NbSi$_2$ (P6$_2$22), Si_Nb-V_Nb pair; DFT-PBEsol (remark: the same calculation in r2SCAN missed its lab check on diffusion in compounds; a lower path may exist); basal-plane migration energy: 4.49 eV; activation enthalpy of diffusion perpendicular to c, ΔH$_f$ + ΔH$_m$, at stoichiometry and 300 °C: 9.88 eV; in-plane (basal) migration barrier E$_m$ (reference: lowest metastable intermediate on the path): 4.33 eV; migration energy along the c axis: 4.22 eV; activation energy for diffusion along c (formation + migration), stoichiometric crystal at 300 °C: 9.61 eV
monoclinic HfO$_2$, Hf monovacancy (VHf), charge -1, spin 1/2, about C1 symmetry, nucleus: Hf with 7 O at 2.05 to 2.24 Å, 5.77 Å from the atom with the most spin; PBEsol on HSE06 geometries (remark: the state is in doubt); spin density integrated over the atom's Voronoi cell: 0.001 electrons
hydrogenated amorphous SiC with 42 atomic percent hydrogen (simulated as Si$_{40}$C$_{44}$H$_{60}$), one CO molecule, most stable location in one simulation box, center-to-nearest-atom distance in undisturbed glass: 2.28 Å, shortest contact: C···H 2.24 Å; r2SCAN+rVV10 (remark: not checked against measurements; the glass is a bond-switching model; for the intact gas, which may also react with the glass); solution energy (relative to the free gas, negative if bound): -0.03 eV; ZPE term in the dissolution energy: 0.04 eV
alpha-Al$_2$O$_3$, Mo at the Al position (MoAl), charge +3, atom: Al with 6 O at 1.79 to 2.10 Å, 2.8 Å from the defect; DFT-r2SCAN; ground-state Bader charge of Al: 2.50 e; change in Al Bader charge relative to the perfect crystal: -0.01 e
a-TiO$_2$ (4.1 OH/nm²), reaction O-H* + Hf(MeCp)2Me2 → O-Hf(MeCp)Me2* + MeCpH (Hf(MeCp)2Me2 = dimethylbis(methylcyclopentadienyl)hafnium), 1.46 nm² of surface per supercell; r2SCAN+rVV10 (remark: not checked against measurements; one patch of a glass that a learned potential made); ΔE$_{rxn}$ (separated reactants → separated products): -0.63 eV
amorphous 5:1:6 indium-gallium-zinc oxide, Zn atom (bonded to 4 O; to 5 O without the defect; 2.27 Å from the defect) at an O vacancy (charge 0; the missing O was bonded to 2 In, 1 Ga and 1 Zn; nearest metals Ga at 1.6 Å, In at 1.8 Å, Zn at 2.3 Å, In at 2.7 Å and In at 3.5 Å); HSE06 on r2SCAN geometries (remark: such values missed their lab check; a learned potential made the glass); ⁶⁷Zn C_Q: 42.2 MHz
adsorbed Al(CH$_3$)$_3$I + adsorbed Cu → adsorbed Al(CH$_3$)$_2$I + adsorbed Cu(CH$_3$) on Al-terminated θ-CuAl$_2$(001); harmonic transition-state theory on RPBE//rev-vdW-DF2 (remark: the surface itself rearranges; only an estimate, as no saddle converged); common logarithm of the rate constant of the forward reaction in s⁻¹ per site, at 200 °C and unit coverages: 3.3; common logarithm of the rate constant of the forward reaction in s⁻¹ per site, at 300 °C and unit coverages: 5.0; common logarithm of the rate constant of the forward reaction in s⁻¹ per site, at 400 °C and unit coverages: 6.3
MoSi2 (I4/mmm), Pd on Mo's site; r2SCAN + defect scattering theory (remark: not checked against measurements; only the initial slope, as a whole at.% may add far less); direction-averaged residual resistivity per atomic percent in the dilute limit: 136 μΩ cm per at.%; a-axis residual resistivity per atomic percent in the dilute limit: 165 μΩ cm per at.%; c-axis residual resistivity per atomic percent in the dilute limit: 78.0 μΩ cm per at.%
Si, substitutional Au impurity adjacent to a substitutional N impurity (AuSi–NSi), charge +1, spin 1/2, about C1 symmetry, nucleus: Si with 3 Si at 2.32 to 2.37 Å and 1 Au at 2.42 Å, 4.07 Å from the atom with the most spin; DFT-HSE06 (remark: the isotropic part lacks core polarization); ²⁹Si A-tensor principal component of least magnitude: -30.3 MHz; ²⁹Si A-tensor principal component of second-largest magnitude: -32.2 MHz; ²⁹Si A-tensor eigenvalue of greatest magnitude: -97.0 MHz
uncovered (110) face of molybdenum, O atom (bonded to C, and to 2 Mo of the surface; one of 2 alike) of intact adsorbed tricarbonyl(1,3-cyclohexadiene)ruthenium, adsorbed at a surface density of 0.89 × 10¹⁴ per cm²; RPBE ΔSCF on r2SCAN+rVV10 geometries (remark: not checked against measurements); core-level O 1s binding-energy shift (relative to O bonded to C in gaseous Ru(chd)(CO)3, after adding the adsorbate-free surface's work function): -3.19 eV
gas-phase dissociative electron attachment e⁻ + Si(vinyl)Cl2 → SiCl2⁻ + C2H3; B2GP-PLYP-D3(BJ)//ωB97X-D3(BJ) (remark: not checked against measurements); reaction threshold energy from thermochemistry at 0 K: 1.26 eV
InGaZnO$_4$ (P2/m), Li at the Zn position adjacent to antisite Zn on the Ga sublattice (LiZn–ZnGa), cation-ordered structure, lowest-energy configuration for each charge state; HSEsol (remark: not checked against measurements); ε(0/1−) − E$_v$: 0.74 eV; pressure coefficient of ε(0/-1) − E$_V$: -28 meV/GPa; ∂(E$_{CBM}$ − ε(0/-1))/∂P: 51 meV/GPa